Computed values

Within r2SCAN+rVV10, orthorhombic S<sub>2</sub>SeTlU [Pmmn] is found to have a depth of the opposite-spin VBM below the overall VBM of 0.01 eV and a fully spin-polarised energy range at the bottom of the conduction band of 0.87 eV. triclinic F<sub>5</sub>Fe<sub>4</sub>O<sub>3</sub> [P-1] was studied in r2SCAN+U, where its depth of the opposite-spin VBM below the overall VBM equals 1.00 eV and its fully spin-polarised energy range at the bottom of the conduction band equals 0.15 eV. triclinic O<sub>9</sub>V<sub>5</sub> [P1] was studied in r2SCAN+U, where its depth of the opposite-spin VBM below the overall VBM equals 2.12 eV and its fully spin-polarised energy range at the bottom of the conduction band equals 0.88 eV. triclinic H<sub>2</sub>O<sub>12</sub>PuS<sub>3</sub> [P-1] was studied in r2SCAN+U, where its depth of the opposite-spin VBM below the overall VBM equals 0.04 eV and its fully spin-polarised energy range at the bottom of the conduction band equals 1.05 eV. Within r2SCAN+U, triclinic InO<sub>8</sub>V<sub>3</sub> [P1] is found to have a depth of the opposite-spin VBM below the overall VBM of 1.59 eV and a fully spin-polarised energy range at the bottom of the conduction band of 0.21 eV. C10H8Cl2CoN2 [P-1] was studied in r2SCAN+rVV10, where its depth of the opposite-spin VBM below the overall VBM equals 0.47 eV and its fully spin-polarised energy range at the bottom of the conduction band equals 0.14 eV. trigonal CsO<sub>8</sub>S<sub>2</sub>Tc [P-3] was studied in r2SCAN, where its depth of the opposite-spin VBM below the overall VBM equals 0.76 eV and its fully spin-polarised energy range at the bottom of the conduction band equals 1.31 eV. Within r2SCAN+U, monoclinic Ba<sub>2</sub>Bi<sub>2</sub>CuF<sub>14</sub>Mg [C2/c] is found to have a depth of the opposite-spin VBM below the overall VBM of 0.03 eV and a fully spin-polarised energy range at the bottom of the conduction band of 2.42 eV.